* ZnGaInO4 in P2/m, #10, technetium replacing gallium, with its cations ordered, net spin 2 μB at charge +2 and 3 μB at charge +1: r2SCAN + one-dimensional multiphonon theory with HSE06 coupling (remark: from an extrapolated curve; other routes probably dominate; such values missed their lab check badly, and real capture can be far faster) direct multiphonon electron capture cross-section at 300 K, charge state +2 1.1e-17 cm²
* gas-phase reaction Rh(MeCp)(CO)2 + NH3 → Rh(NH2)(CO)2 + MeCpH: r2SCAN-D4//PBE0-D3(BJ) (remark: not checked against measurements) reaction enthalpy at 298 K 172.8 kJ mol⁻¹